Task: estimate the DFT-HSE06 result for the Sc-S pair (Sc_Al–S_N) in wurtzite AlN (charge 0, spin 1/2, about Cs symmetry, nucleus: Sc with 4 N at 2.05 to 2.46 Å and 1 S at 2.39 Å, part of the defect and with the most spin) (remark: transition-metal guests' couplings missed their lab check; the orbital term is left out, and may be large).
Answer: ⁴⁵Sc principal hyperfine coupling constant (smallest in magnitude) -36.3 MHz, eigenvalue of the hyperfine matrix A(⁴⁵Sc) with the middle absolute value -52.8 MHz, eigenvalue of the hyperfine matrix A(⁴⁵Sc) with the largest absolute value -118 MHz and core-polarization contribution to the ⁴⁵Sc isotropic hyperfine coupling constant -87.3 MHz